r2SCAN run on H at an O vacancy site in amorphous In Hf oxide with In and Hf in the atomic ratio 5:1, +1 charge state, H–In bond lengths 1.92 Å and 1.93 Å, shortest H···O distance 2.62 Å (remark: a learned potential made the glass; this method's wavenumbers just missed their lab check) finished: highest harmonic wavenumber of H = 1258 cm-1, Bader charge of H = -0.44 e
r2SCAN run on interstitial hydrogen in amorphous indium tin zinc oxide (In:Sn:Zn = 3:1:2), -1 charge state, H–Zn bond lengths 1.67 Å and 1.72 Å, shortest H···O distance 2.47 Å (remark: a learned potential made the glass; this method's wavenumbers just missed their lab check) finished: highest harmonic wavenumber of H = 1595 cm-1, Bader charge of H = -0.46 e